formula & symmetry & case & theory & remark & energy relative to the wurtzite structure [meV/atom] \\
\hline
rock-salt GaN & Fm-3m & - & DFT-PBEsol & doubtful: it includes the strain energy of another functional's geometry & 437.9 \\
layered hexagonal AlN & - & P63/mmc before relaxation & DFT-PBE & - & 115.3 \\
zinc-blende CdS & F-43m & - & PBE+D3(BJ) & - & 0.98 \\
Mg1 O1 & P6_3/mmc & - & DFT-PBE & doubtful: it includes the strain energy of another functional's geometry & 390.3 \\